r²SCAN+rVV10 gives monoclinic AuAgCs<sub>3</sub>I<sub>5</sub> in Cc, #9 a total magnetic moment per atom of 0.00 Bohr magnetons per atom.
r²SCAN predicts that hexagonal Ti<sub>2</sub>Sc<sub>3</sub>Si<sub>3</sub> in P6<sub>3</sub>/mcm, #193 has a ΔE<sub>f</sub> of -0.79 eV per atom.
r²SCAN gives orthorhombic CaS<sub>2</sub>C<sub>2</sub>N<sub>2</sub> in Immm, #71 a total magnetic moment per atom of 0.00 Bohr magnetons per atom.
r²SCAN predicts that RbNaSiO3 in Cmce has a theoretical E<sub>gap</sub> of 3.81 eV.
r²SCAN predicts that orthorhombic NbCsB<sub>2</sub>O<sub>6</sub> in Pmn2<sub>1</sub>, #31 has an electron effective mass for density of states calculations of 1.11 m_0, a minimum directional electron effective mass of 0.74 m_0, an effective electron mass m<sub>n</sub>* in the direction of largest mass of 1.83 m_0, an energy of the next band above the CBM at the same k-point, relative to the CBM of 0.28 eV, a hole density-of-states effective mass of 4.54 m_0 and a m<sub>h</sub>* along the lightest direction of 1.87 m_0.
r²SCAN+rVV10 predicts that hexagonal ordered Cs<sub>0.5</sub>K<sub>0.5</sub>Au in P-6m2, #187 has a ΔE<sub>f</sub> of -0.26 eV per atom.
r²SCAN+rVV10 predicts that orthorhombic GaMgLiAs<sub>2</sub> in Fdd2, #43 has a cell volume per atom of 20.9 Å3/atom.
isotropic Eliashberg theory in PBEsol predicts that cubic PbCdNa<sub>2</sub> in F-43m, #216 has a T<sub>c</sub> (isotropic Migdal–Eliashberg) of 0.0 K.